First-principles data

- AsS₂ [P2₁], point defect Ge(S) (site 1 of 8), 1 of 16 replaced: rVV10 energy of substitution 1.66 eV
- CaPd₄Bi₂ [P4₂/mnm], point defect Sr(Ca), 1 of 4 replaced: SevenNet-0 (machine-learned potential) energy of substitution -0.08 eV
- β-ZrSi, point defect Pb(Si), 1 of 12 replaced: LDA (remark: doubtful: it includes the strain energy of another functional's geometry) energy of substitution 2.43 eV
- Pt₂Al [Pnma], point defect Cd(Al), 1 of 8 replaced: r²SCAN+rVV10 (remark: doubtful: it includes the strain energy of another functional's geometry) energy of substitution 2.19 eV
- ScIn4N5 [Cm], Si substituting for In (site 4 of 4), 1 in 12: PET-OMat-S+D3(BJ) (machine-learned potential) energy of substitution -2.57 eV
- Cu2PdGeSe4 [I-42m], As substituting for Se, 1 in 16: HSE (remark: doubtful: the cells may differ in a second way, such as a distortion that only some of them made, so their differences needn't come from the stated change) energy of substitution 0.55 eV
- KGa3 [F222], Si substituting for Ga (5-fold site), 1 in 18: GGA-PBEsol energy of substitution 0.59 eV
- HgCr₂Se₄ [I4₁/amd], point defect Au(Hg), 1 of 4 replaced: PET-OMat-S (machine-learned potential) energy of substitution 0.36 eV